At the HSE06 level, La7MgMn4Fe3O24 in R3 shows a cell volume per atom of 11.7 Å3/atom.

At the r2SCAN+rVV10 level, Cd2SF2 in P-3m1 shows a G-modulus of 36 GPa and a Young modulus of 97 GPa.

At the r²SCAN level, Ra3Ti2O7 in #139 (without spin polarization) shows a cell volume per atom of 15.1 Å3/atom.

According to r2SCAN+rVV10, NiIrGa2 in P21 has a density of 12.17 g/cm³, a cohesion energy of 5.06 eV/atom and a DOS at E_F of 0.585 per eV per atom.